DFT-HSE06 gives a Zn dopant on a Tl site (ZnTl) in trigonal BaTlAs (P3m1, trigonal) (1 in 9) (remark: doubtful) a calculated widest gap in the density of states around E_F of 0.348 eV.
DFT-HSE06 predicts that a Ni dopant on a Ta site (NiTa) in wolframite-type scandium tantalate (P2/c, monoclinic) (1 in 4) (remark: doubtful: the cell isn't fully relaxed) has a calculated widest gap in the density of states around E_F of 2.264 eV, a calculated HOMO-LUMO gap of 0.385 eV, a M_tot per cell of 1 μ_B and a maximum local spin moment of 0.429 μ_B.
DFT-HSE06 predicts that SrCaAl4O8 (Imm2) has a calculated widest gap in the density of states around E_F of 6.015 eV and a calculated HOMO-LUMO gap of 6.015 eV.
HSE06+D3(BJ) gives a neutral Se interstitial (Se(i)) in monoclinic ordered BiSbSe1.5Te1.5 (C2/m, monoclinic) (30-atom cell) a calculated widest gap in the density of states around E_F of 0.622 eV and a calculated HOMO-LUMO gap of 0.622 eV.